DFT results

| Crystal | Space group | System | Theory | avg. transverse strain ε_T [%] |
|---|---|---|---|---|
| orthorhombic Au₄In₃Sn | Pmm2 | ε_[001] = -3.6%, uniaxial | DFT-PBE | 1.631 |
| trigonal ordered MgBr₁.₅I₀.₅ | P3m1 | ε_[112̄0] = +3%, uniaxial | PBE+D3(BJ) | -0.727 |
| V3Co2NiSi3 | P3m1 | -0.8% uniaxial strain along [1-100] | DFT-PBE | 0.219 |
| tetragonal Pb₂TiRuO₆ | I4/m | ε_[001] = +1.6%, uniaxial | DFT (r2SCAN) | -0.515 |
| tetragonal LaYAl₂O₆ | I4̄2m | ε_[001] = -0.5%, uniaxial | DFT-PBEsol | 0.156 |
| tetragonal CdZnC₄N₄S₄ | I4̄ | ε_[001] = -1.2%, uniaxial | DFT-PBEsol | 0.255 |
| hexagonal ordered Ge₁.₅Si₁.₅N₄ | P6̄ | ε_[0001] = +0.5%, uniaxial | DFT-PBEsol | -0.099 |
| tetragonal TlPO₃ (thallium metaphosphate) | P4̄2₁c | ε_[001] = -1%, uniaxial | DFT-PBEsol | 0.314 |